Computed values

- Ba3ZnSe4 [R-3c]: PBEsol formation energy -1.7 eV/atom
- MnN2Si [P6_3/mmc]: SevenNet-l3i5 (machine-learned potential) (remark: not the ground state; doubtful: it relaxed to a cell whose proportions differ from the given one's by over 8%) formation energy -0.1 eV/atom